Calculated properties

| Crystal | Symmetry | Case | Functional | Remark | Result |
|---|---|---|---|---|---|
| orthorhombic Ti6Nb2VZn3 intermetallic | Cmmm, no. 65 | ε_biax = +2.4% in the (001) plane | HSE06 | - | calculated bandgap energy 0.00 eV |
| orthorhombic Al2NP | Pmn2_1, no. 31 | at p = 3 GPa | HSE06 | - | calculated min. direct gap 1.149 eV |
| cubic lithium scandium nickel silicide (LiScNiSi) | F-43m, no. 216 | - | PET-OMat-S (machine-learned potential) | - | formation energy -0.64 eV atom⁻¹ |
| monoclinic potassium gold iodide (KAuI2) | C2/m, no. 12 | lattice fixed to that of TlAuI2 | PBEsol | - | static ε_r 6.3 |
| orthorhombic nickel telluride (NiTe2) | Pnnm, no. 58 | - | optB86b-vdW | - | average DOS within approximately ±0.2 eV of the Fermi level 0.588 states/eV per atom |
| tetragonal Pd2CuIn intermetallic | P4/mmm, no. 123 | - | LDA (VWN) | - | average DOS within approximately ±0.2 eV of the Fermi level 0.223 states/eV per atom; average electron speed at the Fermi level 6.312 10⁵ m/s |
| tetragonal Rb2SCl4I2 | I4/mmm, no. 139 | - | HSE06 | - | calculated bandgap energy 1.79 eV |
| ZrCu2Ga | Fm-3m | - | PET-OMAD-S (machine-learned potential) | without LO-TO splitting | top zone-centre optical mode 212 cm^-1 |